DFT results

## InGaZnO₄ [P2/m], Li atom occupying a Zn lattice site adjacent to a missing O atom (Li_Zn–V_O), Ga and Zn ordered in rows, charge 0, spin 1/2, on the O site with 3 In and 1 Zn at a mean 2.12 Å, about Cs symmetry, nucleus: Ga with 5 O at 1.86 to 2.14 Å, 3.61 Å from the atom with the most spin, mean of 2 alike
PBEsol on HSE06 geometries results
remark: this charge is never the stable one; the isotropic part lacks core polarization
Fermi contact term for ⁶⁹Ga: 85.7 MHz
dipolar hyperfine coupling T(⁶⁹Ga) (A∥ = A_iso + 2T): 1.32 MHz

## ring cleavage of surface-bound cyclo[CCH(O)CHCCHCH] to give the open-chain species CHCCHCHCCHO* on W(110)
harmonic transition-state theory on rev-vdW-DF2 results
remark: this method missed its lab check on barriers
lg(k_fwd/s⁻¹) at 200 °C: 10.7
lg(k_fwd/s⁻¹) at 300 °C: 11.3
lg(k_fwd/s⁻¹) at 400 °C: 11.6
log10 kb(300 °C) in s⁻¹, backward reaction: -4.2

## Mo(110) with Sn in a quarter of its top layer
r2SCAN+rVV10 results
remark: the added element's arrangement is assumed
first moment of the d-projected DOS of top-layer Mo, relative to the Fermi level: -0.20 eV

## Zr₅Rh₂In₄ [Pbam], structure optimized with r2SCAN, axes chosen so that b > a > c
LAK results
ballistic conductance per unit area across the (001) plane: 0.363 ×10¹⁵ S/m²
ballistic conductance per unit area across the (100) plane: 0.114 ×10¹⁵ S/m²
ballistic conductance per unit area across the (010) plane: 0.0756 ×10¹⁵ S/m²
ballistic conductance per unit area across the (110) plane: 0.109 ×10¹⁵ S/m²
ballistic conductance per unit area across the (101) plane: 0.335 ×10¹⁵ S/m²
ballistic conductance per unit area across the (011) plane: 0.357 ×10¹⁵ S/m²

## surface decomposition of CH₃CH₂CH₂C* to CH₃CH₂CHC* + H* on the Si termination of tetragonal-phase WSi₂(112)
optB88-vdW//rev-vdW-DF2 results
remark: not checked against measurements
reaction energy for separately adsorbed reactants and products: 0.14 eV

## amorphous HfO₂ with 6.7 OH per 100 Å² of surface, reaction O-[C8H11O2Si]* + Hf(NMe2)4 → O-Hf(NMe2)3* + [C8H11O2Si]NMe2* (Hf(NMe2)4 = tetrakis(dimethylamido)hafnium) at a full inhibitor layer of trimethoxy(phenyl)silane (bound by SiPh(OMe)3 + H* → SiC8H11O2* + CH4O; 2.5 per nm²), slab cell with a surface area of 1.19 nm²
r2SCAN+rVV10 results
remark: not checked against measurements; from a constrained structure, not a true saddle; one patch of a glass that a learned potential made
TS energy relative to separated reactants: 3.44 eV
activation energy from the adsorbed state: 4.30 eV

## Σ35 (513)[11-2] symmetric tilt grain boundary in CsCl-type IrAl
r2SCAN + Landauer transport results
remark: this method missed its lab check on pure metals' clean boundaries; may not be converged
RA: 8.18 fΩ m²
average electron reflection coefficient: 71.8 %
Landauer conductance per unit area: 0.08783 ×10¹⁵ S/m²

## protolytic elimination of HCl from Al(CH₃)₂Cl + HI to form Al(CH₃)₂I in the gas phase
ωB97X-D3(BJ) results
d(Al–I) of the new bond in the first product: 2.47 Å
MBO of the newly formed Al–I bond in product 1: 1.13
Hirshfeld atomic charge of aluminum in product 1: 0.53 e
newly formed H–Cl bond distance in product 2: 1.28 Å
H-Cl Mayer BO (bond formed, product 2): 0.99

## NF₃ adsorbate on the (101) surface of α-cristobalite SiO₂ bearing 2.4 Me3SiO– and 2.4 OH groups per nm², coverage 0.61 per nm², reacted: split into CH3NF2 (with CH3 from the surface, unbound) and F (on Si), 1 F-N bond opened
ωB97M-V//r2SCAN+rVV10 results
remark: not checked against measurements; one of several forms of this termination; other products may be lower
E_ads for reactive adsorption from the gas phase (negative if exothermic): -3.80 eV

## monoclinic ZrO₂ (P21/c) alloyed with La and Ta at 12.5% and 12.5% of the metal sites, respectively, σ = 0, single SQS configuration, Zr₂₄La₄Ta₄O₆₄
r2SCAN+rVV10 results
β: 98.2 degrees
volume/cation: 35.78 Å^3

## Gd,Sc-codoped polar orthorhombic (Pca2_1) Hf₀.₅Zr₀.₅O₂ with Gd on 3.12% and Sc on 3.12% of the cation sites and compensating vacancies on 1.56% of the O sites, stress-free, single Hf₁₅Zr₁₅GdScO₆₃ special quasirandom structure, lowest-barrier path found without constraints for polarization reversal in 32 formula units
HSE06 on r2SCAN+rVV10 geometries results
remark: not checked against measurements
polarization switching barrier: 36.0 meV per formula unit

## interstitially F-doped (011) twin boundary in MnP-type NiSi, solute coverage 3.01 atoms/nm²
r2SCAN + Landauer transport results
remark: this method missed its lab check on pure metals' clean boundaries; may not be converged
increase in resistance-area product over the clean boundary: 1.14 fΩ m²
RA: 2.98 fΩ m²
average electron reflection coefficient: 62.7 %
Landauer conductance per unit area: 0.2102 ×10¹⁵ S/m²

## reaction Ru(Me-amd)2(CO)2(g) → Ru(s) + 1/2 C2H4(g) + 4 HCN(g) + 2 CO(g) + 3 CH4(g), Me-amd: N,N'-dimethylacetamidinate
optB88-vdW//rev-vdW-DF2 results
remark: this method missed its lab check, putting depositions too far uphill
electronic energy change of the reaction, ΔE: 6.13 eV
Gibbs free energy change at 200 °C for gaseous reactants and products each at 1 bar: -0.56 eV
Gibbs free energy change at 300 °C for gaseous reactants and products each at 1 bar: -1.79 eV
Gibbs free energy change at 400 °C for gaseous reactants and products each at 1 bar: -3.01 eV

## clean (112̄0) surface of GaN, reaction Mg(C5H5)2(g) → MgC5H5* + C5H5* (dissociative adsorption; MgC5H5 goes to the Ga atom and C5H5 to the N atom) at two top atoms that surface each other across a trough (bare Ga and bare N), lateral cell area of 1.14 nm²
RPBE//r2SCAN+rVV10 results
remark: not checked against measurements
E_ads of the unreacted molecule (negative = bound): 0.03 eV

## (110)-oriented ZnF₂ surface, reaction Zn* + PMe3(g) → Zn(PMe3)* at a top Zn atom (originally bonded to 5 F), A = 1.65 nm² per surface cell
ωB97M-V//r2SCAN+rVV10 results
remark: not checked against measurements
reaction energy for uptake of the ligand: -1.85 eV

## surface decomposition of SiCl₂F* to SiClF* + Cl* on the Si termination of tetragonal-phase MoSi₂(112)
r2SCAN+rVV10//rev-vdW-DF2 results
remark: not checked against measurements
reaction energy for separately adsorbed reactants and products: -0.27 eV

## amorphous In-Ga-Zn oxide (In:Ga:Zn = 4:1:1), Zn atom (neighbours O at 1.91, 1.91 and 2.06 Å; H at 1.64 Å; nearest metal Ga at 3.01 Å; 1.64 Å from the defect) at an O vacancy holding one H (charge -1; as H on metal; the missing O was bonded to 3 In and 1 Zn; nearest metals Ga at 1.7 Å, In at 1.7 Å, In at 2.5 Å, In at 2.9 Å and Zn at 3.2 Å)
LAK on r2SCAN geometries results
remark: such values missed their lab check; a learned potential made the glass; metals trap two of the electrons, and in HSE06 such forms are almost never as stable as charge +1; the sign means little, as η is near 1
⁶⁷Zn quadrupole coupling C_Q (eQV_zz/h): -18.4 MHz
quadrupolar asymmetry parameter ηQ: 0.98

## Co [P6₃/mmc], brittle cleavage along a (0001) sheet of Li solutes occupying Co lattice sites, 4.78 Li atoms/nm² (1 per 4 primitive surface cells), charge-neutral supercell, cleaved between atomic layers 1.98 Å apart
r2SCAN+rVV10 on rescaled PBEsol geometries results
remark: not checked against measurements
relaxed cleavage energy (sum over both faces): 4.31 J/m2

## a 6-atom Ag cluster on Si(111), with one CH3 on each top Si atom, unreacted with the surface
rev-vdW-DF2 results
remark: the same calculation in r2SCAN+rVV10 missed its lab check; may include a change of the surface itself
energy of the heaped or upright form less the flat-lying form: 0.16 eV

## ion-pair production in the gas phase (e + Si(SiH₃)₂ → Si(SiH₃)⁺ + SiH₃⁻ + e)
r2SCAN-D4//ωB97X-D3(BJ) results
remark: not checked against measurements
thermochemical onset at 0 K: 9.15 eV

## a Si dangling bond (backed by two Ge and one Si) with Al in place of the Si near the interface of HfO2/SiO2 on Si0.75Ge0.25(001) strained to Si, 0.6 Å into the Si0.75Ge0.25 from interface 4, the lower (001) face of Si0.75Ge0.25 against SiO2
HISS results
remark: one site in one model; one charge is only metastable; the same calculation in HSE06 missed its lab check
thermodynamic charge transition level ε(0/-1) referenced to the Si₀.₇₅Ge₀.₂₅ valence band maximum: 1.36 eV

## gaseous ZnMe(NC4H8), name: methyl(pyrrolidino)zinc
ωB97M-V without VV10//ωB97X-D3(BJ) results
remark: not checked against measurements
average static electronic dipole polarizability: 14.2 Å^3

## bulk ZrF4 [C2/c], etch reaction ZrF4(s) + 2 Hhfac(g) → ZrF2(hfac)2(g) + 2 HF(g)
RPBE//r2SCAN+rVV10 results
remark: only r2SCAN+rVV10 has a lab check's verdict
overall reaction energy, normalised to the number of atoms removed: 0.80 eV

## the D022 Al3Nb(112) / 2.4 O atoms per nm² / D022 Al3Nb(112) junction, listed from the bottom up, close-packed rows parallel, the two leads aligned
PBEsol results
remark: the same calculation in r2SCAN missed its lab check; an idealized interface
smallest work of separation among the possible fracture planes: 2.88 J/m2